DFT results

When La3Cu3Ag [C2/m] is calculated with r2SCAN, the number of electrons in occupied 5d states per La atom is 2.3, the normalized first moment of the occupied La 5d projected density of states about EF is -1.71 eV, the number of electrons in occupied 4f states per La atom is 0.1, the normalized first moment of the occupied La 4f projected density of states about EF is -1.59 eV, the number of electrons in occupied 3d states per Cu atom is 9.7 and the normalized first moment of the occupied Cu 3d projected density of states about EF is -3.06 eV.